Simulation summary

Crystal  Space group  Case  Functional  Remark  Result
Al2NP  P3m1  -  PBEsol+D3(BJ)  without LO-TO splitting  ω_max(Γ) 653 cm-1
Al6CoNi3Rh2  Pmm2  -  AM05  -  ΔHf -0.78 eV/atom
WNbO4  P-421m  -  PBE  -  mean density of states in a window of roughly ±0.4 eV centred on EF 0.384 states/eV per atom
K2As2SnS6  P-3  +1.5% uniaxial strain along [11-20], other dimensions held  HSE03  -  calculated direct band gap 2.201 eV
CuMn4O8  R-3m  -  PBEsol  -  density ρ 4.989 g/cc; mean NN distance 1.927 Å; unit-cell parameter a 5.666 Å; c-axis length 14.77 Å; mean bond length between the Cu site and its 6 nearest neighbours 2.159 Å
Ge3Ni4Si  Pm  -  PBEsol  -  unit-cell parameter a 5.284 Å; cell length b 3.399 Å; c-axis length 5.699 Å; density ρ 7.798 g/cc; mean NN distance 2.309 Å; cell angle beta (conventional cell) 90.04 degrees
δ2-MoN  -  +4.5% [0001]/[11-20] shear strain  r2SCAN  -  mean density of states in a window of roughly ±0.2 eV centred on EF 0.450 states/eV per atom; avg. Fermi velocity vF 7.082 10⁵ m/s
InCu7O4  C2/m  -  HSE06  -  calculated band gap 1.30 eV
BeHgS2  P3m1  -  PBEsol  doubtful  static εr 12.8
CuAuNiGa  F-43m  -  revPBE  -  mean density of states in a window of roughly ±0.2 eV centred on EF 0.458 states/eV per atom; avg. Fermi velocity vF 7.630 10⁵ m/s
Ag2GaFeTe4  I-4  -  PBEsol  -  mean density of states in a window of roughly ±0.2 eV centred on EF 0.641 states/eV per atom; electron spin polarization in an energy window around EF -12.73 %; largest local spin magnetic moment μ_spin 2.752 Bohr magnetons
Ga4PAs2Sb  Pm  -3.6% biaxial strain in the (001) plane  GFN1-xTB (tight binding)  -  energy difference ΔE with respect to the unstrained lattice 23.72 meV atom⁻¹; ⟨σ∥⟩ (tension positive) -4.313 GPa